First-principles data

Task: estimate the DFT-PBE result for VNiF (11-20) (R3m) (6.6 Å thick layer).
Answer: ⟨dNN⟩ 2.120 angstrom, slab thickness d between the centres of the outermost atoms 5.797 angstrom and shortest interatomic distance d_min 1.978 angstrom

Q: What does DFT-r2SCAN give for Ti5MoN6 (100) (C2/m) (8.9 Å thick layer)?
A: The ⟨dNN⟩ is 2.045 angstrom, the slab thickness d between the centres of the outermost atoms is 7.527 angstrom and the shortest interatomic distance d_min is 1.984 angstrom.

Q: What does DFT-PBE give for the (10-10) surface of NiPt (R-3m) (4.7 Å film)?
A: The ⟨dNN⟩ is 2.501 angstrom, the slab thickness d between the centres of the outermost atoms is 4.258 angstrom and the shortest interatomic distance d_min is 2.447 angstrom.

Q: What does PBE+D3(BJ) give for a 2D sheet of NbSnS2Se2 (Pm) (2 ML)?
A: The ⟨dNN⟩ is 2.527 angstrom, the z_max − z_min of the atomic positions is 8.851 angstrom and the mean layer spacing is 5.829 angstrom.

Task: estimate the DFT (LDA) result for Mg3Lu (111) (Pm-3m) (5.2 Å thick layer).
Answer: ⟨dNN⟩ 3.038 angstrom, slab thickness d between the centres of the outermost atoms 2.967 angstrom and shortest interatomic distance d_min 3.038 angstrom

Q: What does DFT (LDA) give for W2MoGeSi5 (010) (Fmm2) (6.8 Å thick layer)?
A: The ⟨dNN⟩ is 2.521 angstrom, the slab thickness d between the centres of the outermost atoms is 4.681 angstrom and the shortest interatomic distance d_min is 2.492 angstrom.

Q: What does DFT-PBE give for a 2D sheet of TaRhTe3S?
A: The ⟨dNN⟩ is 2.584 angstrom, the z_max − z_min of the atomic positions is 4.061 angstrom, the lattice constant a is 3.684 angstrom, the unit-cell edge length b is 12.50 angstrom, the mean Te–neighbor distance (3 nearest neighbors) is 2.760 angstrom and the mean S–neighbor distance (3 nearest neighbors) is 2.431 angstrom.

Q: What does DFT-PBEsol give for Na2MgCl4 (100) (Pbam) (10.3 Å thick layer)?
A: The ⟨dNN⟩ is 2.543 angstrom, the slab thickness d between the centres of the outermost atoms is 9.963 angstrom and the shortest interatomic distance d_min is 2.385 angstrom.

Q: What does DFT-PBEsol give for In3P2As (11-20) (P3m1) (4.2 Å thick layer)?
A: The ⟨dNN⟩ is 2.507 angstrom, the slab thickness d between the centres of the outermost atoms is 2.834 angstrom and the shortest interatomic distance d_min is 2.483 angstrom.

Q: What does DFT-PBEsol give for the (110) surface of Ru (Fm-3m) (5.3 Å film)?
A: The ⟨dNN⟩ is 2.552 angstrom, the slab thickness d between the centres of the outermost atoms is 3.665 angstrom and the shortest interatomic distance d_min is 2.552 angstrom.

Q: What does DFT-r2SCAN give for zinc-blende tantalum carbide (110) (3.4 Å thick layer)?
A: The ⟨dNN⟩ is 2.005 angstrom, the slab thickness d between the centres of the outermost atoms is 1.788 angstrom and the shortest interatomic distance d_min is 2.005 angstrom.

Task: estimate the rev-vdW-DF2 result for a 2D sheet of W2SeTe3 (C2/m) (2 ML).
Answer: ⟨dNN⟩ 2.643 angstrom, z_max − z_min of the atomic positions 10.62 angstrom and mean layer spacing 6.929 angstrom

Task: estimate the DFT-PBEsol result for Ta2WMoN4 (010) (Cm) (4.6 Å thick layer).
Answer: ⟨dNN⟩ 1.986 angstrom, slab thickness d between the centres of the outermost atoms 3.462 angstrom and shortest interatomic distance d_min 1.927 angstrom

Task: estimate the DFT-PBE result for the (11-20) surface of Hg3SSeTe (P3m1) (6.7 Å film).
Answer: ⟨dNN⟩ 2.632 angstrom, slab thickness d between the centres of the outermost atoms 5.161 angstrom and shortest interatomic distance d_min 2.514 angstrom

Q: What does DFT-PBE give for β-sodium disulfide (11-20) (6.8 Å thick layer)?
A: The ⟨dNN⟩ is 2.460 angstrom, the slab thickness d between the centres of the outermost atoms is 4.519 angstrom and the shortest interatomic distance d_min is 2.165 angstrom.

Q: What does DFT-r2SCAN give for a thin film exposing the (001) face of strontium telluride (SrTe) (thickness ≈ 13 Å, Ca substituted for the outermost Sr)?
A: The ⟨dNN⟩ is 3.222 angstrom, the z_max − z_min of the atomic positions is 10.06 angstrom and the nearest-neighbor distance between a substituted site and the rest of the film is 3.129 angstrom.

Task: estimate the DFT-PBE result for a thin film exposing the (100) face of nickel germanide (NiGe) (thickness ≈ 8 Å, Al substituted for the outermost Ge).
Answer: ⟨dNN⟩ 2.363 angstrom, z_max − z_min of the atomic positions 6.994 angstrom and nearest-neighbor distance between a substituted site and the rest of the film 2.379 angstrom

Q: What does DFT-PBEsol give for the (10-10) surface of CuZn (R-3m) (4.5 Å film)?
A: The ⟨dNN⟩ is 2.446 angstrom, the slab thickness d between the centres of the outermost atoms is 4.153 angstrom and the shortest interatomic distance d_min is 2.436 angstrom.

Q: What does DFT-PBEsol give for La2Pd2Cd (101) (P4/mbm) (7.0 Å thick layer)?
A: The ⟨dNN⟩ is 2.822 angstrom, the slab thickness d between the centres of the outermost atoms is 6.074 angstrom and the shortest interatomic distance d_min is 2.668 angstrom.

Q: What does DFT-PBE give for a thin film exposing the (111) face of rhodium (Rh) (thickness ≈ 9 Å, Co substituted for the outermost Rh)?
A: The ⟨dNN⟩ is 2.536 angstrom, the z_max − z_min of the atomic positions is 6.338 angstrom and the nearest-neighbor distance between a substituted site and the rest of the film is 2.536 angstrom.

Task: estimate the DFT-PBEsol result for VNbO4 (100) (I-4m2) (5.8 Å thick layer).
Answer: ⟨dNN⟩ 1.882 angstrom, slab thickness d between the centres of the outermost atoms 4.871 angstrom and shortest interatomic distance d_min 1.750 angstrom

Task: estimate the DFT-PBEsol result for C14 Be2V (10-10) (3.8 Å thick layer).
Answer: ⟨dNN⟩ 2.125 angstrom, slab thickness d between the centres of the outermost atoms 2.224 angstrom and shortest interatomic distance d_min 2.071 angstrom

Task: estimate the PBE+D3(BJ) result for a 2D sheet of 3R-tungsten disulfide (R3m) (3 ML).
Answer: ⟨dNN⟩ 2.409 angstrom, z_max − z_min of the atomic positions 15.27 angstrom and mean layer spacing 6.058 angstrom

Q: What does DFT-PBEsol give for a (100) film of Ga2O3 (about 12 Å thick, with In for the outermost Ga)?
A: The ⟨dNN⟩ is 1.879 angstrom, the z_max − z_min of the atomic positions is 10.51 angstrom and the nearest-neighbor distance between a substituted site and the rest of the film is 2.096 angstrom.

Task: estimate the DFT-r2SCAN result for KInS2 (11-20) (R-3m) (3.9 Å thick layer).
Answer: ⟨dNN⟩ 2.675 angstrom, slab thickness d between the centres of the outermost atoms 2.413 angstrom and shortest interatomic distance d_min 2.491 angstrom

Task: estimate the DFT-PBEsol result for CrFeSeTe (11-20) (P3m1) (3.9 Å thick layer).
Answer: ⟨dNN⟩ 2.426 angstrom, slab thickness d between the centres of the outermost atoms 2.851 angstrom and shortest interatomic distance d_min 2.359 angstrom

Q: What does DFT-PBEsol give for B1 lutetium monosulfide (001) (21.2 Å thick layer)?
A: The ⟨dNN⟩ is 2.612 angstrom, the slab thickness d between the centres of the outermost atoms is 18.96 angstrom and the shortest interatomic distance d_min is 2.520 angstrom.

Q: What does DFT-r2SCAN give for NbW3 (010) (Cmmm) (4.5 Å thick layer)?
A: The ⟨dNN⟩ is 2.595 angstrom, the slab thickness d between the centres of the outermost atoms is 2.419 angstrom and the shortest interatomic distance d_min is 2.526 angstrom.

Task: estimate the DFT-PBE result for the (100) surface of LaPt2Si2 (P4/nmm) (6.5 Å film).
Answer: ⟨dNN⟩ 2.582 angstrom, slab thickness d between the centres of the outermost atoms 4.472 angstrom and shortest interatomic distance d_min 2.397 angstrom

Task: estimate the DFT-PBEsol result for Zr5CN4 (100) (C2/m) (9.3 Å thick layer).
Answer: ⟨dNN⟩ 2.166 angstrom, slab thickness d between the centres of the outermost atoms 8.048 angstrom and shortest interatomic distance d_min 2.048 angstrom

Q: What does DFT-PBE give for the (110) surface of PbGe (F-43m) (13.7 Å film)?
A: The ⟨dNN⟩ is 2.785 angstrom, the slab thickness d between the centres of the outermost atoms is 12.10 angstrom and the shortest interatomic distance d_min is 2.758 angstrom.

Task: estimate the DFT-PBE result for MnCuInAl (110) (P4mm) (4.2 Å thick layer).
Answer: ⟨dNN⟩ 2.585 angstrom, slab thickness d between the centres of the outermost atoms 2.502 angstrom and shortest interatomic distance d_min 2.498 angstrom